Task: estimate the r2SCAN+U result for Ba3PaV2O9 (space group Cm).
Answer: electron mass (at 16° from the normal to the ab plane) 5.6 m_e, electron mass (along b) 7.4 m_e and electron mass (at 16° from a) 19 m_e

Q: What does r2SCAN+rVV10 give for Sr6Bi3Sb (space group P21/c)?
A: The electrons per atom (filled shells, Bi 6s) is 1.8, the band centre from the valence band top (filled shells, Bi 6s) is -9.49 eV, the electrons per atom (filled shells, Bi 6p) is 4.9, the band centre from the valence band top (filled shells, Bi 6p) is -0.87 eV, the electrons per atom (filled shells, Sb 5s) is 1.8 and the band centre from the valence band top (filled shells, Sb 5s) is -8.04 eV.

Q: What does r2SCAN+rVV10 give for CsNa2LaCl6 (space group R3)?
A: The field gradient Vzz (Cs) is 6.42 ×10²¹ V/m², the field gradient's asymmetry (Cs) is 0.00, the quadrupole coupling size (Cs) is 0.532 MHz, the highest NQR line (Cs) is 0.114 MHz, the field gradient Vzz (La) is 1.38 ×10²¹ V/m² and the field gradient's asymmetry (La) is 0.00.

Q: What does r2SCAN shifted to the HSE06 gap give for double perovskite Ba2MgWO6?
A: The onset of direct absorption at 10 per μm is 4.95 eV, the direct absorption at 589 nm is 0.00 per μm and the efficiency of an ideal solar cell 0.5 μm thick by direct absorption is 0.0 %.

Task: estimate the DFT (r2SCAN) result for ZrCo2Pt (space group P4/mmm).
Answer: states at Fermi level with spin-orbit coupling 0.50 per eV per atom and cohesive energy with spin-orbit coupling 5.45 eV/atom

Task: estimate the DFT (r2SCAN) result for Co2Sn3 (space group P63/mmc).
Answer: states at the Fermi level per eV per atom of its element (Co 3d) 0.44, states at the Fermi level per eV per atom of its element (Sn 5s) 0.027 and states at the Fermi level per eV per atom of its element (Sn 5p) 0.20

Q: What does DFT (r2SCAN) give for La2ScIn (space group I4/mmm)?
A: The quadrupole coupling size (Sc) is 4.81 MHz, the highest NQR line (Sc) is 1.03 MHz, the field gradient Vzz (In) is 2.84 ×10²¹ V/m², the field gradient's asymmetry (In) is 0.00, the quadrupole coupling size (In) is 52.9 MHz and the highest NQR line (In) is 8.82 MHz.

Q: What does DFT (r2SCAN) give for NdNi2Bi2 (space group P4/nmm)?
A: The formation energy is -0.36 eV per atom.